With r2SCAN+SOC, we obtain for VMo8 (space group I4/mmm) a mean density of states in a window of roughly ±0.4 eV centred on EF of 0.572 states/eV per atom. With vdW-DF-C09, we obtain for a V_Y^× center (next to 1 Ge, 2 S and 3 Se) in Y6Ge2Se3S (space group No. 2) (36-atom supercell) a mean density of states in a window of roughly ±0.4 eV centred on EF of 0.243 states/eV per atom. With GGA-PBEsol, we obtain for a Ga_Au center (12-fold site) in Au5SiSb (space group No. 123) (1/20 substitution) a mean density of states in a window of roughly ±0.4 eV centred on EF of 0.300 states/eV per atom. Calculations on a V_Mg^× center (11-fold site) in Mg8Au3Bi2 (space group No. 65) (26-atom supercell) with GGA-PBEsol yield a mean density of states in a window of roughly ±0.4 eV centred on EF of 0.328 states/eV per atom. Calculations on PtPd3 (space group No. 187) with OFR2 yield a mean density of states in a window of roughly ±0.4 eV centred on EF of 1.724 states/eV per atom. With BEEF-vdW, we obtain for LaZnSi (space group I41md) a mean density of states in a window of roughly ±0.4 eV centred on EF of 0.641 states/eV per atom. With r²SCAN, we obtain for La2AlSi2 (space group No. 127) a mean density of states in a window of roughly ±0.4 eV centred on EF of 0.443 states/eV per atom. Calculations on a Sn_Ga center (site 1 of 3) in Ga3Al5N7As (space group No. 8) (1/6 substitution) with r2SCAN+SOC yield a mean density of states in a window of roughly ±0.4 eV centred on EF of 0.078 states/eV per atom. With LDA (VWN), we obtain for a Nb_Zr center (site 1 of 3) in ZrVN2 (space group No. 156) (dopant: Nb, 16.7%) a mean density of states in a window of roughly ±0.4 eV centred on EF of 0.625 states/eV per atom. With GGA-PBEsol, we obtain for Mn3Rh2Se8 (space group C2/m) (remark: not the ground state) a mean density of states in a window of roughly ±0.4 eV centred on EF of 0.481 states/eV per atom, a spin polarisation of the electronic states near the Fermi level of -12.22 % and a largest atomic spin magnetic moment of 4.112 μB. Calculations on La2Ir4InGa3 (space group No. 115) with OFR2 yield a mean density of states in a window of roughly ±0.4 eV centred on EF of 0.482 states/eV per atom. With optB86b-vdW, we obtain for PtAl4Ga (space group P4/mmm) a mean density of states in a window of roughly ±0.4 eV centred on EF of 0.267 states/eV per atom. With HSE, we obtain for a Li_Pd center in Mg3PtPd2 (space group No. 123) (dopant: Li, 5.56%) a mean density of states in a window of roughly ±0.4 eV centred on EF of 0.224 states/eV per atom. Calculations on Nb6PdGa (space group No. 200) with BEEF-vdW yield a mean density of states in a window of roughly ±0.4 eV centred on EF of 1.255 states/eV per atom. Calculations on a Ca_Mg center (next to 5 Mg, 8 Rh and 1 Sc) in Mg4ScRh5 (space group No. 123) (1/16 substitution) with r²SCAN yield a mean density of states in a window of roughly ±0.4 eV centred on EF of 0.487 states/eV per atom. With GGA-PBEsol, we obtain for Cu8TiPt2 (space group No. 8) a mean density of states in a window of roughly ±0.4 eV centred on EF of 0.450 states/eV per atom and a Cu8Ti3–Cu8Pt3 mixing energy (C2/m endmembers as reference) of -46.76 meV atom⁻¹. With r2SCAN+rVV10, we obtain for a Sn_Mg^× center in Mg2RuSn (space group No. 194) (32-atom supercell) (remark: doubtful: the average over energy may be far from the value at the Fermi level itself, and can even change the other way) a mean density of states in a window of roughly ±0.4 eV centred on EF of 0.539 states/eV per atom. Calculations on a Si_C center (next to 4 Hf and 2 Nb) in Hf3NbC4 (space group No. 65) (1/16 substitution) with r²SCAN yield a mean density of states in a window of roughly ±0.4 eV centred on EF of 0.226 states/eV per atom. Calculations on Ta3RhCo8 (space group No. 10) with optPBE-vdW yield a mean density of states in a window of roughly ±0.4 eV centred on EF of 1.006 states/eV per atom. Calculations on an As_Si center (site 2 of 3) in MoNi2Si3 (space group No. 160) (1/12 substitution) with r²SCAN yield a mean density of states in a window of roughly ±0.4 eV centred on EF of 0.436 states/eV per atom. With WC, we obtain for Y2FeGa6 (space group Fm-3m) a mean density of states in a window of roughly ±0.4 eV centred on EF of 0.445 states/eV per atom, a spin polarisation of the electronic states near the Fermi level of -40.92 % and a largest atomic spin magnetic moment of 1.771 μB. With BEEF-vdW, we obtain for a Sb_Sn center in YRh2Sn (space group No. 194) (1/8 substitution) a mean density of states in a window of roughly ±0.4 eV centred on EF of 0.731 states/eV per atom. Calculations on an Ag_Ni center in nickel diphosphide (NiP2) (space group No. 58) (dopant: Ag, 25%) with r²SCAN yield a mean density of states in a window of roughly ±0.4 eV centred on EF of 0.341 states/eV per atom. With GGA-PBEsol, we obtain for a Vac_W^× center in Ta2W2VC5 (space group No. 139) (50-atom supercell) a mean density of states in a window of roughly ±0.4 eV centred on EF of 0.419 states/eV per atom, a spin polarisation of the electronic states near the Fermi level of 1.37 %, a net magnetic moment of the simulation cell (spin only) of 0.406 μB and a largest atomic spin magnetic moment of 0.260 μB.